{"formula": "CsKNa2Te2", "sg": "P4mm", "case": "neutral Ne interstitial, 24-atom cell, from the pure elements", "xc": "GGA-PBEsol", "formation enthalpy [eV]": 0.3}
{"formula": "Rh2AsBi", "sg": "P21/c", "case": "neutral As-on-Bi antisite, 32-atom cell, from the pure elements", "xc": "BEEF-vdW", "remark": "doubtful: it includes the strain energy of another functional's geometry", "formation enthalpy [eV]": -0.3}